{"compound": "pristine NiSi(010) in the Pnma setting with b as the smallest lattice parameter", "system": "surface Ni atom (bonded to 4 Si, and to N of the adsorbate; level with the adsorbate-free surface's top heavy atom) beside reacted NF3 (split into N (on Ni and Si) and 3 × F (on Si)), at a coverage of 0.89/nm²", "method": "r2SCAN on r2SCAN+rVV10 geometries", "remark": "the thin slab distorts; the surface is metastable, as it has a lower form; other products may be lower", "Bader charge on Ni in the ground state [e]": -0.10, "Bader atomic charge q(Ni) in the core-hole final state, hole charge counted [e]": 0.20}
{"compound": "bare NiAl(110)", "system": "surface Ni atom (bonded to 6 Al and 4 Ni, and to O of the adsorbate; 0.2 Å below the adsorbate-free surface's top heavy atom) beside reacted O3 (split into 3 × O (on Al and Ni)), coverage 1.08 per nm²", "method": "r2SCAN on r2SCAN+rVV10 geometries", "remark": "other products may be lower", "Bader charge on Ni in the ground state [e]": -1.18, "Bader atomic charge q(Ni) in the core-hole final state, hole charge counted [e]": -0.58}